r²SCAN+rVV10 predicts that a shorted capacitor of wurtzite AlN (0001) between Ti-ended TiC(111) electrodes (8 cation planes thick, rock-salt TiC strained to fit the film, abrupt single-domain model, at the interface that the polarization points away from) (remark: not checked against measurements) has a film–electrode spacing, measured from the outermost cations to the first electrode plane of 2.62 Å, a buckling Δz of the first electrode plane of 0.00 Å, a Bader charge summed over the near half of the electrode, per interface area of 5.62 e/nm², an avg. Bader charge, outermost film N of -2.27 e and a z(outermost N) − z(outermost cations) in the film (z pointing outward) of 0.59 Å. r²SCAN+rVV10 predicts that a w-Ga0.67Sc0.33N(0001) capacitor (Pt(111) electrodes, shorted, V = 0) (8 cation planes thick, ordered alloy with zigzag chains of the rarer cation, fcc Pt strained to fit the film, abrupt single-domain model, at the interface that the polarization points away from) (remark: not checked against measurements) has a film–electrode spacing, measured from the outermost cations to the first electrode plane of 2.64 Å, a buckling Δz of the first electrode plane of 0.39 Å, a Bader charge summed over the near half of the electrode, per interface area of 1.03 e/nm², an avg. Bader charge, outermost film N of -1.41 e and a z(outermost N) − z(outermost cations) in the film (z pointing outward) of 0.57 Å. r²SCAN+rVV10 gives the ZrB2(0001)/w-Al0.75Sc0.25N(0001)/ZrB2(0001) junction in short circuit with B termination of both electrodes (8 cation planes thick, ordered alloy with zigzag chains of the rarer cation, AlB2-type ZrB2 strained to fit the film, abrupt single-domain model, at the interface that the polarization points toward) (remark: not checked against measurements) a film–electrode spacing, measured from the outermost cations to the first electrode plane of 2.29 Å, a buckling Δz of the first electrode plane of 0.10 Å, a Bader charge summed over the near half of the electrode, per interface area of -5.62 e/nm², an avg. Bader charge, outermost film N of -2.25 e and a z(outermost N) − z(outermost cations) in the film (z pointing outward) of -0.53 Å. r²SCAN+rVV10 gives ferroelectric orthorhombic (Pca2_1) HfO2(111) sandwiched between short-circuited Si-terminated CoSi2(111) electrodes (6 cation planes thick, fluorite-type CoSi2 strained to fit the film, abrupt single-domain model, polarization counted from cubic fluorite, at the interface that the polarization points away from) (remark: not checked against measurements; the electrode is strained by up to 5.3%) a film–electrode spacing, measured from the outermost cations to the first electrode plane of 2.63 Å, a buckling Δz of the first electrode plane of 0.44 Å, a Bader charge summed over the near half of the electrode, per interface area of 2.83 e/nm², an avg. Bader charge, outermost film O of -1.39 e and a z(outermost O) − z(outermost cations) in the film (z pointing outward) of 1.17 Å. r²SCAN+rVV10 predicts that a T-phase (P4mm) KNbO3 (001) layer between two grounded Pd (001) contacts (17 cation planes thick, ending in NbO2, fcc Pd strained to fit the film, abrupt single-domain model, at the interface that the polarization points away from) (remark: not checked against measurements) has a film–electrode spacing, measured from the outermost cations to the first electrode plane of 2.25 Å, a buckling Δz of the first electrode plane of 0.00 Å, a Bader charge summed over the near half of the electrode, per interface area of -0.10 e/nm², an avg. Bader charge, outermost film O of -1.17 e and a z(outermost O) − z(outermost cations) in the film (z pointing outward) of 0.06 Å. r²SCAN+rVV10 predicts that a short-circuited TaC(111)/GaN(0001)/TaC(111) capacitor with a wurtzite film and Ta-terminated electrodes (8 cation planes thick, rock-salt TaC strained to fit the film, single domain, at the interface that the polarization points toward) (remark: not checked against measurements; an interface reacted; the film reconstructed here) has a film–electrode spacing, measured from the outermost cations to the first electrode plane of 3.00 Å, a buckling Δz of the first electrode plane of 0.00 Å, a Bader charge summed over the near half of the electrode, per interface area of 13.80 e/nm², an avg. Bader charge, outermost film N of -1.62 e and a z(outermost N) − z(outermost cations) in the film (z pointing outward) of 1.89 Å. r²SCAN+rVV10 gives a shorted capacitor of polar (Pca21) Hf0.5Zr0.5O2 (001) between Ti-ended TiN(111) electrodes (8 cation planes thick, ordered alloy, rock-salt TiN strained to fit the film, abrupt single-domain model, polarization counted from cubic fluorite, with 1/2 N added for each outermost cation at its top interface, polarized away from the top interface, at the interface that the polarization points toward) (remark: not checked against measurements; the film became distorted at an interface; the film reconstructed here) a film–electrode spacing, measured from the outermost cations to the first electrode plane of 2.64 Å, a buckling Δz of the first electrode plane of 0.18 Å, a Bader charge summed over the near half of the electrode, per interface area of 5.91 e/nm², an avg. Bader charge, outermost film O of -1.41 e and a z(outermost O) − z(outermost cations) in the film (z pointing outward) of 1.54 Å. r²SCAN+rVV10 gives a shorted capacitor of tetragonal (P4mm) PbTiO3 (001) between Pt(001) electrodes (17 cation planes thick, ending in PbO, at -3% biaxial strain, fcc Pt strained to fit the film, abrupt single-domain model, at the interface that the polarization points away from) (remark: not checked against measurements) a film–electrode spacing, measured from the outermost cations to the first electrode plane of 2.68 Å, a buckling Δz of the first electrode plane of 0.33 Å, a Bader charge summed over the near half of the electrode, per interface area of 1.08 e/nm², an avg. Bader charge, outermost film O of -1.01 e and a z(outermost O) − z(outermost cations) in the film (z pointing outward) of 0.55 Å. r²SCAN+rVV10 gives a wurtzite AlN (0001) film sandwiched between short-circuited VO2-terminated SrVO3(001) electrodes (8 cation planes thick, cubic perovskite SrVO3 strained to fit the film, abrupt single-domain model, at the interface that the polarization points away from) (remark: not checked against measurements; an electrode reconstructed) a film–electrode spacing, measured from the outermost cations to the first electrode plane of 2.79 Å, a buckling Δz of the first electrode plane of 1.01 Å, a Bader charge summed over the near half of the electrode, per interface area of 2.68 e/nm², an avg. Bader charge, outermost film N of -2.17 e and a z(outermost N) − z(outermost cations) in the film (z pointing outward) of 0.82 Å. r²SCAN+rVV10 gives a P4mm PbTiO3(001) slab between two SrO-terminated SrRuO3(001) electrodes held at the same potential (21 cation planes thick, ending in TiO2, cubic perovskite SrRuO3 strained to fit the film, abrupt single-domain model, at the interface that the polarization points away from) (remark: not checked against measurements) a film–electrode spacing, measured from the outermost cations to the first electrode plane of 2.04 Å, a buckling Δz of the first electrode plane of 0.21 Å, a Bader charge summed over the near half of the electrode, per interface area of 2.26 e/nm², an avg. Bader charge, outermost film O of -1.29 e and a z(outermost O) − z(outermost cations) in the film (z pointing outward) of 0.21 Å. r²SCAN+rVV10 gives the W/o-Hf0.5Zr0.5O2/W stack in short circuit ((001)-oriented Pca2_1 film, (110)-oriented metal) (8 cation planes thick, ordered alloy, at +2% biaxial strain, bcc W strained to fit the film, abrupt single-domain model, polarization counted from cubic fluorite, at the interface that the polarization points toward) (remark: not checked against measurements) a film–electrode spacing, measured from the outermost cations to the first electrode plane of 2.54 Å, a buckling Δz of the first electrode plane of 0.34 Å, a Bader charge summed over the near half of the electrode, per interface area of -0.03 e/nm², an avg. Bader charge, outermost film O of -1.26 e and a z(outermost O) − z(outermost cations) in the film (z pointing outward) of 0.89 Å. r²SCAN+rVV10 gives a short-circuited TaC(111)/Al0.75Sc0.25N(0001)/TaC(111) capacitor with a wurtzite film and C-terminated electrodes (8 cation planes thick, ordered alloy with zigzag chains of the rarer cation, rock-salt TaC strained to fit the film, abrupt single-domain model, at the interface that the polarization points toward) (remark: not checked against measurements) a film–electrode spacing, measured from the outermost cations to the first electrode plane of 2.08 Å, a buckling Δz of the first electrode plane of 0.09 Å, a Bader charge summed over the near half of the electrode, per interface area of -6.07 e/nm², an avg. Bader charge, outermost film N of -2.24 e and a z(outermost N) − z(outermost cations) in the film (z pointing outward) of -0.52 Å. r²SCAN+rVV10 gives a shorted capacitor of polar (Pca21) Hf0.5Zr0.5O2 (111) between Ru(0001) electrodes (6 cation planes thick, ordered alloy, hcp Ru strained to fit the film, abrupt single-domain model, polarization counted from cubic fluorite, with 1/2 N added for each outermost cation at its top interface, polarized away from the top interface, at the interface that the polarization points away from) (remark: not checked against measurements) a film–electrode spacing, measured from the outermost cations to the first electrode plane of 3.09 Å, a buckling Δz of the first electrode plane of 0.28 Å, a Bader charge summed over the near half of the electrode, per interface area of 5.12 e/nm², an avg. Bader charge, outermost film N of -1.01 e, an avg. Bader charge, outermost film O of -1.25 e and a z(outermost N) − z(outermost cations) in the film (z pointing outward) of 2.10 Å. r²SCAN+rVV10 predicts that a shorted capacitor of tetragonal (P4mm) BaTiO3 (001) between SrO-ended SrRuO3(001) electrodes (21 cation planes thick, ending in TiO2, cubic perovskite SrRuO3 strained to fit the film, abrupt single-domain model, at the interface that the polarization points away from) (remark: not checked against measurements) has a film–electrode spacing, measured from the outermost cations to the first electrode plane of 1.96 Å, a buckling Δz of the first electrode plane of 0.07 Å, a Bader charge summed over the near half of the electrode, per interface area of 1.69 e/nm², an avg. Bader charge, outermost film O of -1.31 e and a z(outermost O) − z(outermost cations) in the film (z pointing outward) of 0.11 Å. r²SCAN+rVV10 predicts that a short-circuited RuO2(101)/ZnO(0001)/RuO2(101) capacitor with a wurtzite film and O-terminated electrodes (8 cation planes thick, rutile RuO2 strained to fit the film, abrupt single-domain model, at the interface that the polarization points toward) (remark: not checked against measurements) has a film–electrode spacing, measured from the outermost cations to the first electrode plane of 1.74 Å, a buckling Δz of the first electrode plane of 0.18 Å, a Bader charge summed over the near half of the electrode, per interface area of -3.00 e/nm², an avg. Bader charge, outermost film O of -1.26 e and a z(outermost O) − z(outermost cations) in the film (z pointing outward) of -0.46 Å. r²SCAN+rVV10 predicts that the TiN(110)/w-AlN(0001)/TiN(110) heterostructure under short-circuit boundary conditions (8 cation planes thick, rock-salt TiN strained to fit the film, abrupt single-domain model, at the interface that the polarization points toward) (remark: not checked against measurements; the electrode is strained by up to 6.0%) has a film–electrode spacing, measured from the outermost cations to the first electrode plane of 2.07 Å, a buckling Δz of the first electrode plane of 0.38 Å, a Bader charge summed over the near half of the electrode, per interface area of -4.10 e/nm², an avg. Bader charge, outermost film N of -2.39 e and a z(outermost N) − z(outermost cations) in the film (z pointing outward) of -0.17 Å. r²SCAN+rVV10 gives a short-circuited NbN(111)/Zn0.67Mg0.33O(0001)/NbN(111) capacitor with a wurtzite film and Nb-terminated electrodes (8 cation planes thick, ordered alloy with zigzag chains of the rarer cation, rock-salt NbN strained to fit the film, single domain, at the interface that the polarization points away from) (remark: not checked against measurements; an interface reacted) a film–electrode spacing, measured from the outermost cations to the first electrode plane of 2.48 Å, a buckling Δz of the first electrode plane of 0.20 Å, a Bader charge summed over the near half of the electrode, per interface area of 7.56 e/nm², an avg. Bader charge, outermost film O of -1.36 e and a z(outermost O) − z(outermost cations) in the film (z pointing outward) of 1.70 Å. r²SCAN+rVV10 predicts that ferroelectric orthorhombic (Pca2_1) HfO2(001) sandwiched between short-circuited Si-terminated MoSi2(001) electrodes (8 cation planes thick, tetragonal MoSi2 strained to fit the film, abrupt single-domain model, polarization counted from cubic fluorite, at the interface that the polarization points toward) (remark: not checked against measurements; the film reconstructed here) has a film–electrode spacing, measured from the outermost cations to the first electrode plane of 2.31 Å, a buckling Δz of the first electrode plane of 0.08 Å, a Bader charge summed over the near half of the electrode, per interface area of -0.34 e/nm², an avg. Bader charge, outermost film O of -1.41 e and a z(outermost O) − z(outermost cations) in the film (z pointing outward) of 0.63 Å. r²SCAN+rVV10 gives a shorted capacitor of wurtzite AlN (0001) between SrO-ended SrRuO3(001) electrodes (8 cation planes thick, cubic perovskite SrRuO3 strained to fit the film, abrupt single-domain model, at the interface that the polarization points toward) (remark: not checked against measurements; an electrode reconstructed) a film–electrode spacing, measured from the outermost cations to the first electrode plane of 2.44 Å, a buckling Δz of the first electrode plane of 1.64 Å, a Bader charge summed over the near half of the electrode, per interface area of -4.76 e/nm², an avg. Bader charge, outermost film N of -2.39 e and a z(outermost N) − z(outermost cations) in the film (z pointing outward) of -0.19 Å. r²SCAN+rVV10 gives the Mo/o-Hf0.5Zr0.5O2/Mo stack in short circuit ((001)-oriented Pca2_1 film, (110)-oriented metal) (8 cation planes thick, ordered alloy, bcc Mo strained to fit the film, abrupt single-domain model, polarization counted from cubic fluorite, with 1/2 O added and 1/2 H added for each outermost cation at its top interface, polarized away from the top interface, at the interface that the polarization points away from) (remark: not checked against measurements) a film–electrode spacing, measured from the outermost cations to the first electrode plane of 3.04 Å, a buckling Δz of the first electrode plane of 0.31 Å, a Bader charge summed over the near half of the electrode, per interface area of 7.67 e/nm², an avg. Bader charge, outermost film H of -0.47 e, an avg. Bader charge, outermost film O of -1.21 e and a z(outermost H) − z(outermost cations) in the film (z pointing outward) of 1.65 Å. r²SCAN+rVV10 gives a T-phase (P4mm) PbZr0.5Ti0.5O3 (001) layer between two grounded Pt (001) contacts (17 cation planes thick, ending in PbO, ordered alloy, fcc Pt strained to fit the film, abrupt single-domain model, at the interface that the polarization points away from) (remark: not checked against measurements) a film–electrode spacing, measured from the outermost cations to the first electrode plane of 2.61 Å, a buckling Δz of the first electrode plane of 0.29 Å, a Bader charge summed over the near half of the electrode, per interface area of 0.90 e/nm², an avg. Bader charge, outermost film O of -1.06 e and a z(outermost O) − z(outermost cations) in the film (z pointing outward) of 0.57 Å. r²SCAN+rVV10 predicts that the ZrB2(0001)/w-Al0.67Sc0.33N(0001)/ZrB2(0001) junction in short circuit with Zr termination of both electrodes (8 cation planes thick, ordered alloy with zigzag chains of the rarer cation, AlB2-type ZrB2 strained to fit the film, abrupt single-domain model, at the interface that the polarization points away from) (remark: not checked against measurements) has a film–electrode spacing, measured from the outermost cations to the first electrode plane of 2.37 Å, a buckling Δz of the first electrode plane of 0.01 Å, a Bader charge summed over the near half of the electrode, per interface area of 6.53 e/nm², an avg. Bader charge, outermost film N of -2.22 e and a z(outermost N) − z(outermost cations) in the film (z pointing outward) of 0.73 Å. r²SCAN+rVV10 predicts that a short-circuited Hf(0001)/wurtzite Al0.75Sc0.25N(0001)/Hf(0001) capacitor (8 cation planes thick, ordered alloy with zigzag chains of the rarer cation, hcp Hf strained to fit the film, single domain, at the interface that the polarization points toward) (remark: not checked against measurements; an interface reacted) has a film–electrode spacing, measured from the outermost cations to the first electrode plane of 2.43 Å, a buckling Δz of the first electrode plane of 0.18 Å, a Bader charge summed over the near half of the electrode, per interface area of 2.06 e/nm², an avg. Bader charge, outermost film N of -2.28 e and a z(outermost N) − z(outermost cations) in the film (z pointing outward) of -0.37 Å. r²SCAN+rVV10 predicts that a w-AlN(0001) capacitor (Mo(110) electrodes, shorted, V = 0) (10 cation planes thick, bcc Mo strained to fit the film, abrupt single-domain model, at the interface that the polarization points toward) (remark: not checked against measurements) has a film–electrode spacing, measured from the outermost cations to the first electrode plane of 2.59 Å, a buckling Δz of the first electrode plane of 0.13 Å, a Bader charge summed over the near half of the electrode, per interface area of -4.03 e/nm², an avg. Bader charge, outermost film N of -2.39 e and a z(outermost N) − z(outermost cations) in the film (z pointing outward) of -0.61 Å. r²SCAN+rVV10 gives a short-circuited NbN(111)/ZnO(0001)/NbN(111) capacitor with a wurtzite film and Nb-terminated electrodes (8 cation planes thick, rock-salt NbN strained to fit the film, single domain, at the interface that the polarization points away from) (remark: not checked against measurements; an interface reacted) a film–electrode spacing, measured from the outermost cations to the first electrode plane of 2.76 Å, a buckling Δz of the first electrode plane of 0.00 Å, a Bader charge summed over the near half of the electrode, per interface area of 4.72 e/nm², an avg. Bader charge, outermost film O of -1.30 e and a z(outermost O) − z(outermost cations) in the film (z pointing outward) of 0.66 Å. r²SCAN+rVV10 predicts that a w-GaN(0001) capacitor (Pt(111) electrodes, shorted, V = 0) (8 cation planes thick, fcc Pt strained to fit the film, abrupt single-domain model, at the interface that the polarization points toward) (remark: not checked against measurements) has a film–electrode spacing, measured from the outermost cations to the first electrode plane of 2.33 Å, a buckling Δz of the first electrode plane of 0.10 Å, a Bader charge summed over the near half of the electrode, per interface area of -3.52 e/nm², an avg. Bader charge, outermost film N of -1.56 e and a z(outermost N) − z(outermost cations) in the film (z pointing outward) of -0.67 Å. r²SCAN+rVV10 gives a (001)-oriented polar orthorhombic HfO2 film (space group Pca2_1) between two short-circuited CoAl(110) electrodes (8 cation planes thick, CsCl-type CoAl strained to fit the film, abrupt single-domain model, polarization counted from cubic fluorite, at the interface that the polarization points toward) (remark: not checked against measurements; the electrode is strained by up to 7.3%; the film reconstructed here) a film–electrode spacing, measured from the outermost cations to the first electrode plane of 2.43 Å, a buckling Δz of the first electrode plane of 0.99 Å, a Bader charge summed over the near half of the electrode, per interface area of -1.14 e/nm², an avg. Bader charge, outermost film O of -1.32 e and a z(outermost O) − z(outermost cations) in the film (z pointing outward) of 0.51 Å. r²SCAN+rVV10 gives a shorted capacitor of polar (Pca21) Hf0.5Zr0.5O2 (001) on W(110) and under Mo(110) (8 cation planes thick, ordered alloy, bcc W and bcc Mo strained to fit the film, abrupt single-domain model, polarization counted from cubic fluorite, polarized away from the top interface, at the interface that the polarization points away from) (remark: not checked against measurements) a film–electrode spacing, measured from the outermost cations to the first electrode plane of 2.80 Å, a buckling Δz of the first electrode plane of 0.28 Å, a Bader charge summed over the near half of the electrode, per interface area of 3.13 e/nm², an avg. Bader charge, outermost film O of -1.24 e and a z(outermost O) − z(outermost cations) in the film (z pointing outward) of 1.49 Å. r²SCAN+rVV10 predicts that a shorted capacitor of wurtzite Al0.67Sc0.33N (0001) between Pt(111) electrodes (8 cation planes thick, ordered alloy with zigzag chains of the rarer cation, fcc Pt strained to fit the film, abrupt single-domain model, with 1/3 N removed and 1/3 O added for each outermost cation at its top interface, polarized toward the top interface, at the interface that the polarization points toward) (remark: not checked against measurements) has a film–electrode spacing, measured from the outermost cations to the first electrode plane of 2.30 Å, a buckling Δz of the first electrode plane of 0.09 Å, a Bader charge summed over the near half of the electrode, per interface area of -6.94 e/nm², an avg. Bader charge, outermost film N of -2.23 e, an avg. Bader charge, outermost film O of -1.60 e and a z(outermost N) − z(outermost cations) in the film (z pointing outward) of -0.67 Å. r²SCAN+rVV10 gives a T-phase (P4mm) KNbO3 (001) layer between two grounded Pt (001) contacts (17 cation planes thick, ending in KO, fcc Pt strained to fit the film, abrupt single-domain model, at the interface that the polarization points away from) (remark: not checked against measurements) a film–electrode spacing, measured from the outermost cations to the first electrode plane of 2.56 Å, a buckling Δz of the first electrode plane of 0.46 Å, a Bader charge summed over the near half of the electrode, per interface area of 1.20 e/nm², an avg. Bader charge, outermost film O of -1.05 e and a z(outermost O) − z(outermost cations) in the film (z pointing outward) of 0.34 Å. r²SCAN+rVV10 predicts that ferroelectric orthorhombic (Pca2_1) Hf0.5Zr0.5O2(001) sandwiched between short-circuited Si-terminated CoSi2(001) electrodes (6 cation planes thick, ordered alloy, fluorite-type CoSi2 strained to fit the film, abrupt single-domain model, polarization counted from cubic fluorite, at the interface that the polarization points away from) (remark: not checked against measurements; the electrode is strained by up to 5.1%) has a film–electrode spacing, measured from the outermost cations to the first electrode plane of 2.85 Å, a buckling Δz of the first electrode plane of 0.09 Å, a Bader charge summed over the near half of the electrode, per interface area of 4.18 e/nm², an avg. Bader charge, outermost film O of -1.50 e and a z(outermost O) − z(outermost cations) in the film (z pointing outward) of 1.22 Å. r²SCAN+rVV10 predicts that the TiB2(0001)/w-AlN(0001)/TiB2(0001) junction in short circuit with B termination of both electrodes (8 cation planes thick, AlB2-type TiB2 strained to fit the film, abrupt single-domain model, at the interface that the polarization points toward) (remark: not checked against measurements) has a film–electrode spacing, measured from the outermost cations to the first electrode plane of 2.22 Å, a buckling Δz of the first electrode plane of 0.01 Å, a Bader charge summed over the near half of the electrode, per interface area of -6.55 e/nm², an avg. Bader charge, outermost film N of -2.39 e and a z(outermost N) − z(outermost cations) in the film (z pointing outward) of -0.62 Å.